Computed values

| crystal | space group | case | functional | average nearest-neighbor distance [angstrom] | film thickness t from the outermost nuclear positions [angstrom] | shortest nearest-neighbor distance [angstrom] |
|---|---|---|---|---|---|---|
| Co3Pd | Imm2 | (100) surface, 3.9 Å film | DFT (PBEsol) | 2.347 | 2.823 | 2.220 |